{"compound": "amorphous Ga0.7Zr0.3O1.65 on SiGe", "method": "r2SCAN with hybrid band edges", "remark": "a learned potential made the glass; this method failed its lab check", "electron injection barrier [eV]": 0.588, "hole injection barrier [eV]": 3.833}
{"compound": "cubic YSe(100)/rhombohedral InSe(0001)", "method": "r2SCAN+rVV10 with HSE06 band edges", "remark": "this method failed a lab check: a barrier's change between two metals on one substrate", "electron injection barrier [eV]": 0.13, "hole injection barrier [eV]": 0.99}
{"compound": "Pnnm CuSe2(101) on R3c Ag3AsS3(11-20)", "method": "r2SCAN+rVV10 with HSE06 band edges", "remark": "this method failed a lab check: a barrier's change between two metals on one substrate", "electron injection barrier [eV]": 1.59, "hole injection barrier [eV]": 0.19}
{"compound": "interface between a-Hf₀.₈Mg₀.₂O₁.₁N₀.₄₇ and 4H-SiC", "method": "r2SCAN with hybrid band edges", "remark": "a learned potential made the glass; this method failed a lab check: barrier for electrons", "electron injection barrier [eV]": 0.285}
{"compound": "RuZn₃ contact to Si(001)", "method": "r2SCAN with HSE06 band edges", "remark": "this method failed its lab check", "electron injection barrier [eV]": 0.36, "hole injection barrier [eV]": 0.76}
{"compound": "PtIn2 on AlGaAs2(001)", "method": "r2SCAN with HSE06 band edges", "remark": "this method failed its lab check", "electron injection barrier [eV]": 0.97, "hole injection barrier [eV]": 0.77}
{"compound": "Pnma TiSi(210) on Ia-3 AgSbF6(100)", "method": "r2SCAN+rVV10 with HSE06 band edges", "remark": "this method failed a lab check: a barrier's change between two metals on one substrate", "electron injection barrier [eV]": 0.17, "hole injection barrier [eV]": 3.17}
{"compound": "C15 LuIr₂(100)/orthorhombic As₂O₅(100)", "method": "r2SCAN+rVV10 with HSE06 band edges", "remark": "this method failed a lab check: a barrier's change between two metals on one substrate", "electron injection barrier [eV]": 0.08, "hole injection barrier [eV]": 3.71}
{"compound": "ScCu₂Ga contact to 3C-SiC(110)", "method": "r2SCAN with HSE06 band edges", "remark": "this method failed its lab check", "electron injection barrier [eV]": 0.78, "hole injection barrier [eV]": 1.44}
{"compound": "NbB₂ contact to AlGaN₂(0001)", "method": "r2SCAN with HSE06 band edges", "remark": "this method failed its lab check", "electron injection barrier [eV]": 2.61, "hole injection barrier [eV]": 1.57}
{"compound": "tetragonal YSi₂(101)/scheelite CaWO₄(101)", "method": "r2SCAN+rVV10 with HSE06 band edges", "remark": "this method failed a lab check: a barrier's change between two metals on one substrate", "electron injection barrier [eV]": 0.86, "hole injection barrier [eV]": 4.72}
{"compound": "interface between a-Ta₂O₅ and ML MoS₂", "method": "r2SCAN with hybrid band edges", "remark": "a learned potential made the glass; this method failed its lab check", "electron injection barrier [eV]": 1.16, "hole injection barrier [eV]": 2.431}
{"compound": "SrVO₃ contact to AlN(0001)", "method": "r2SCAN with HSE06 band edges", "remark": "this method failed its lab check", "electron injection barrier [eV]": 2.81, "hole injection barrier [eV]": 2.80}
{"compound": "WSi₂ contact to AlSb(001)", "method": "r2SCAN with HSE06 band edges", "remark": "this method failed a lab check: a barrier's change between two contacts on one III–V crystal; this method failed a lab check: a barrier's change between two nitrides or other such compounds on Si or Ge", "electron injection barrier [eV]": 1.04, "hole injection barrier [eV]": 0.53}
{"compound": "Er₃Si₅ contact to In₂AsP(110)", "method": "r2SCAN with HSE06 band edges", "remark": "this method failed a lab check: a barrier's change between two contacts on one III–V crystal; this method failed a lab check: a barrier's change between two nitrides or other such compounds on Si or Ge; 4f levels left out", "electron injection barrier [eV]": -0.37, "hole injection barrier [eV]": 1.12}
{"compound": "lithium niobate-type LiNbO₃(11−20) with a Sb(0001) overlayer", "method": "r2SCAN+rVV10 with HSE06 band edges", "electron injection barrier [eV]": 1.25}